Q: What does PET-OMat-S (machine-learned potential) give for cubic KTO in Pm-3m ((001) plane strained biaxially by -3.6%)?
A: The E_strained − E_unstrained is 54.75 meV/atom and the mean in-plane stress σ_∥ (positive = tensile) is -20.37 GPa.

Task: estimate the PBE+D3(BJ) result for stannite-type copper zinc germanium selenide ((001) plane strained biaxially by +1.5%).
Answer: E_strained − E_unstrained 2.168 meV/atom and mean in-plane stress σ_∥ (positive = tensile) 1.003 GPa

Task: estimate the DFT (PBEsol) result for Ba2ZrSnO6 in P4/mmm (-0.5% biaxial strain in the (001) plane).
Answer: E_strained − E_unstrained 0.868 meV/atom and mean in-plane stress σ_∥ (positive = tensile) -1.713 GPa

Q: What does DFT (PBEsol) give for trigonal Ag2CuIn in P3m1 ((0001) plane strained biaxially by +0.75%)?
A: The E_strained − E_unstrained is 0.561 meV/atom and the mean in-plane stress σ_∥ (positive = tensile) is 0.925 GPa.

Task: estimate the GFN1-xTB (tight binding) result for SnGe3 in P63mc (-3% uniaxial strain along [0001]).
Answer: E_strained − E_unstrained 7.083 meV/atom and uniaxial stress (tension positive) -2.826 GPa

Q: What does SevenNet-0 (machine-learned potential) give for rhombohedral Tl4AsF in R-3m (+3% [11-20] uniaxial strain, lateral dimensions fixed)?
A: The E_strained − E_unstrained is 2.085 meV/atom and the uniaxial stress (tension positive) is 0.750 GPa.

Task: estimate the PET-OMAD-S (machine-learned potential) result for ScNbN2O in Cmmm (+1% uniaxial strain along [010]).
Answer: E_strained − E_unstrained 0.668 meV/atom and uniaxial stress (tension positive) 1.425 GPa

Q: What does DFT (PBE) give for rock-salt silver chloride (+1.6% [001] uniaxial strain, lateral dimensions fixed)?
A: The E_strained − E_unstrained is 0.691 meV/atom and the uniaxial stress (tension positive) is 0.750 GPa.

Q: What does PET-OMat-S (machine-learned potential) give for purple plague (AuAl2) (-0.75% [001] uniaxial strain)?
A: The E_strained − E_unstrained is -0.021 meV/atom and the uniaxial stress (tension positive) is 0.032 GPa.

Q: What does DFT (PBE) give for stannite CZTSe ((110) plane strained biaxially by -2.4%)?
A: The E_strained − E_unstrained is 8.808 meV/atom and the mean in-plane stress σ_∥ (positive = tensile) is -2.494 GPa.

Q: What does DFT-LDA give for NbMo3S8 in Imm2 (-1.6% uniaxial strain along [100])?
A: The E_strained − E_unstrained is 3.143 meV/atom and the uniaxial stress (tension positive) is -3.668 GPa.

Q: What does DFT (PBE) give for triclinic Li2Al2SiGe3O12 in P1 (+0.8% [100] uniaxial strain)?
A: The E_strained − E_unstrained is 0.337 meV/atom and the uniaxial stress (tension positive) is 1.294 GPa.

Task: estimate the PET-OMat-S+D3(BJ) (machine-learned potential) result for CsAuBr2Cl in Cm (-2% biaxial strain in the (100) plane).
Answer: E_strained − E_unstrained 2.765 meV/atom and mean in-plane stress σ_∥ (positive = tensile) -0.685 GPa

Task: estimate the PET-MAD-S 1.6 (machine-learned potential) result for trigonal TaW2Mo3C6 in P3m1 ((0001) plane strained biaxially by +1.5%).
Answer: E_strained − E_unstrained 9.970 meV/atom and mean in-plane stress σ_∥ (positive = tensile) 9.941 GPa

Task: estimate the EAM (force field) result for orthorhombic Fe5Ni in Cmmm ((001) plane strained biaxially by -1.5%).
Answer: E_strained − E_unstrained 6.212 meV/atom and mean in-plane stress σ_∥ (positive = tensile) -5.980 GPa

Task: estimate the PET-OMat-S (machine-learned potential) result for trigonal AuNiPdSn in P3m1 ((11-20) plane strained biaxially by -1%).
Answer: E_strained − E_unstrained 1.096 meV/atom and mean in-plane stress σ_∥ (positive = tensile) -0.981 GPa

Task: estimate the DFT-LDA result for trigonal ScGeBi3Se7 in P3m1 (shear strain of +5.4% between the [0001] and [11-20] directions) (remark: doubtful: this method may have relaxed the cell to another structure than the given one).
Answer: E_strained − E_unstrained 4.410 meV/atom and tangential stress 0.698 GPa

Task: estimate the DFT-LDA result for trigonal Ag5CuSn6 in P-3m1 (-1.5% biaxial strain parallel to (0001), zero out-of-plane strain) (remark: doubtful).
Answer: E_strained − E_unstrained 6.678 meV/atom

Task: estimate the DFT (PBEsol) result for monoclinic ZrGe2SiO8 in C2 ((001) plane strained biaxially by +3%).
Answer: E_strained − E_unstrained 1.031 meV/atom and mean in-plane stress σ_∥ (positive = tensile) 0.662 GPa

Task: estimate the DFT (PBE) result for La2YLuO6 in Pm (-1.5% uniaxial strain along [100]).
Answer: E_strained − E_unstrained 1.198 meV/atom and uniaxial stress (tension positive) -1.565 GPa

Q: What does DFT (PBE) give for tetragonal NaAgSe in P4/nmm (+1.5% biaxial strain parallel to (001), zero out-of-plane strain)?
A: The E_strained − E_unstrained is 2.356 meV/atom and the mean in-plane stress σ_∥ (positive = tensile) is 1.068 GPa.

Q: What does CHGNet 0.3.0 (machine-learned potential) give for pre-perovskite PTO ((001) plane strained biaxially by +1%)?
A: The E_strained − E_unstrained is 0.513 meV/atom and the mean in-plane stress σ_∥ (positive = tensile) is 0.550 GPa.

Task: estimate the DFT (PBEsol) result for rutile-type silica (-3.6% [110] uniaxial strain).
Answer: E_strained − E_unstrained 20.77 meV/atom and uniaxial stress (tension positive) -24.00 GPa

Task: estimate the PET-OMat-S+D3(BJ) (machine-learned potential) result for rh-indium(III) oxide ((0001) plane strained biaxially by -1%).
Answer: E_strained − E_unstrained 2.371 meV/atom and mean in-plane stress σ_∥ (positive = tensile) -2.925 GPa

Q: What does GFN1-xTB (tight binding) give for monoclinic GeSi2 in C2/m ((001) plane strained biaxially by -1.5%)?
A: The E_strained − E_unstrained is 4.628 meV/atom and the mean in-plane stress σ_∥ (positive = tensile) is -2.196 GPa.

Task: estimate the DFT (PBEsol) result for orthorhombic Au2Ag7Sn3 in Amm2 (shear strain of +3.6% between the [010] and [100] directions).
Answer: E_strained − E_unstrained -0.214 meV/atom and tangential stress -0.165 GPa

Task: estimate the SevenNet-0 (machine-learned potential) result for a sheet of NbReS4 (+2.4% biaxial strain in its plane).
Answer: E_strained − E_unstrained 12.80 meV/atom and average in-plane stress (tensile positive) 2.642 N/m

Task: estimate the DFT (PBEsol) result for orthorhombic SnSiO4 in Cmmm ((001) plane strained biaxially by -0.75%).
Answer: E_strained − E_unstrained 1.735 meV/atom and mean in-plane stress σ_∥ (positive = tensile) -3.245 GPa

Q: What does vdW-DF give for tetragonal AgO4I in I-42m ((001) plane strained biaxially by +2%)?
A: The E_strained − E_unstrained is 2.635 meV/atom and the mean in-plane stress σ_∥ (positive = tensile) is 1.010 GPa.

Task: estimate the DFT-LDA result for YFeO3 in P63/mmc (+1.5% biaxial strain in the (0001) plane) (remark: not the ground state; doubtful).
Answer: E_strained − E_unstrained 1.148 meV/atom and mean in-plane stress σ_∥ (positive = tensile) 1.388 GPa

Task: estimate the DFT (PBE) result for monoclinic InAlO3 in Cm ((010) plane strained biaxially by +2%).
Answer: E_strained − E_unstrained 7.289 meV/atom and mean in-plane stress σ_∥ (positive = tensile) 5.150 GPa

Task: estimate the EAM (force field) result for rhombohedral Ni3Fe in R-3m ((0001) plane strained biaxially by -2%).
Answer: E_strained − E_unstrained 10.86 meV/atom and mean in-plane stress σ_∥ (positive = tensile) -8.278 GPa